Calculated properties

crystal; system; theory; remark; result
SiO₂ (amorphous) with 2.1 × 10¹⁴ OSiMe3/cm² and 2.1 × 10¹⁴ OH/cm²; etch step (*O)3Si(OSi(CH3)3) + H2O(g) → (*O)3Si(OH) + Si(CH3)3(OH)(g) (H2O replacing OSi(CH3)3), initial coordination shell of the reacting Si: 4 O at 1.59, 1.61, 1.65 and 1.65 Å, scissile bond 1.59 Å, supercell area 1.45 nm²; r²SCAN+rVV10; "one patch of a glass that a learned potential made; one site of one small amorphous model"; "E_HOMO of the reacted slab (E_vac = 0, any gas product removed) -7.23 eV; lowest unoccupied energy level of the slab relative to vacuum after the reaction step and removal of any gaseous product -1.64 eV; change in perpendicular dipole moment per cell from the starting surface to the end of the step (positive towards the vacuum, any evolved gas removed) -0.19 e Å"
β-Si₃N₄(101̄0) with a mixed termination of 4.5 NH₂ nm⁻² and 4.5 NH nm⁻²; etch step (*N)3SiF + HF(g) + HF(g) → (*N)2SiF2 + *NH + HF(g) (HF breaking the Si-N back bond, with a second HF as the proton's relay), 1.32 nm² supercell; r²SCAN+rVV10; -; "highest occupied level of the slab relative to the vacuum level before reaction -5.01 eV; slab conduction band minimum (CBM) including surface states, relative to vacuum, before reaction -0.74 eV; E_HOMO of the reacted slab (E_vac = 0, any gas product removed) -4.98 eV; lowest unoccupied energy level of the slab relative to vacuum after the reaction step and removal of any gaseous product -0.80 eV"